## Co7In (Fm-3m), at 2.5 GPa
DFT (r2SCAN) results
total magnetic moment per atom: 1.5 μ_B/atom